Computed values

HSE06 hybrid DFT run on alpha-quartz silicon dioxide (space group #154), aluminum–carbon complex (Al_Si–C_Si), charge +1, spin 1, about C1 symmetry, nucleus: Si with 4 O at 1.60 to 1.66 Å, 1.66 Å from the atom with the most spin (remark: the isotropic part lacks core polarization) finished: smallest-magnitude principal value of the ²⁹Si hyperfine tensor = 17.9 MHz, ²⁹Si principal hyperfine coupling constant (intermediate in magnitude) = 18.9 MHz, ²⁹Si principal hyperfine coupling constant of largest magnitude = 19.4 MHz
HSE06 hybrid DFT run on silicon, zinc–copper complex (Zn_Si–Cu_i), charge 0, spin 1/2, about Cs symmetry, nucleus: Si with 4 Si at 2.36 to 2.37 Å, 2.36 Å from the atom with the most spin, mean of 2 alike (remark: the isotropic part lacks core polarization) finished: smallest-magnitude principal value of the ²⁹Si hyperfine tensor = -1.69 MHz, ²⁹Si principal hyperfine coupling constant (intermediate in magnitude) = -2.67 MHz, ²⁹Si principal hyperfine coupling constant of largest magnitude = -14.8 MHz